r2SCAN meta-GGA predicts that an In atom (bonded to 5 O; to 6 O without the defect; 2.19 Å from the defect) at an O vacancy (charge 0; the missing O was bonded to 3 In and 1 Zn; nearest metals Zn at 1.8 Å, In at 1.9 Å, In at 2.1 Å, In at 2.2 Å and In at 3.6 Å) in amorphous In-Ga-Zn oxide (In:Ga:Zn = 2:1:1) (remark: not checked against measurements; a learned potential made the glass; includes a lasting rearrangement of the glass; with the core hole its sign may differ) has an initial-state chemical shift of the In 1s binding energy from its mean in the defect-free film of 0.15 eV and an initial-state chemical shift of the In 1s XPS binding energy from the same atom's defect-free value of 0.44 eV.

r2SCAN meta-GGA gives an In atom (bonded to 5 O; to 6 O without the defect; 3.63 Å from the defect) at interstitial H (charge -1; as H on metal; nearest metals In at 1.7 Å, In at 2.2 Å, Zn at 2.3 Å, Zn at 3.4 Å and In at 3.5 Å) in non-crystalline In–Ga–Zn oxide with [In]:[Ga]:[Zn] = 10:1:1 (remark: not checked against measurements; a learned potential made the glass; usually not the lowest form at this charge; includes a lasting rearrangement of the glass; without the cell's charged background, about 0.2 eV higher per unit of positive charge; with the core hole its sign may differ) an initial-state chemical shift of the In 1s binding energy from its mean in the defect-free film of -0.13 eV and an initial-state chemical shift of the In 1s XPS binding energy from the same atom's defect-free value of -0.02 eV.